DFT results

crystal	symmetry	expt.	theory	formation energy [eV/atom]
HfTi2N3	Immm	-	GGA-PBEsol	-1.88
BaAg2O2	I41/amd	-	r²SCAN	-1.28
ScCrOTe2	P-1	-	r²SCAN	-1.62
barium disilicate (BaSi2O5)	Cmce	BaSi2O5 (Pnma): formation enthalpy -2553.1 kJ/mol (298 K)	r²SCAN	-3.02
CoNi3Ga	R-3m	-	r²SCAN	-0.09
V3CAs	Cmcm	-	r²SCAN	-0.60
Zr5Pb3O	P63/mcm	-	r²SCAN	-0.90
CaGe3Se4	Pm	-	HSEsol	-0.69
ScFeCo2	R-3m	-	r²SCAN	-0.23
MgCdSe2	P-4m2	-	r2SCAN+rVV10	-1.09
perovskite YTiO3	Pnma	-	r2SCAN+U	-3.60
LiTaO3	R-3c	LiTaO3 (hexagonal, R3c): formation enthalpy -1419.2 kJ/mol (298 K)	B3LYP	-2.99